DFT (r2SCAN) gives SrCuAs (P63/mmc) (remark: doubtful: the gap is so narrow that the bands may be crossed or inverted) a calculated smallest direct gap of 0.598 eV.